DFT results

- NbSe2Cl2 [C2/m]: r²SCAN+rVV10 ρ_calc 4.57 g/cc, energy relative to the most stable decomposition products -8 meV/atom, energy of cohesion 4.12 eV atom⁻¹
- CsRb2BN2 [P63/mmc]: r²SCAN+rVV10 ρ_calc 3.81 g/cc, energy relative to the most stable decomposition products 10 meV/atom, energy of cohesion 3.61 eV atom⁻¹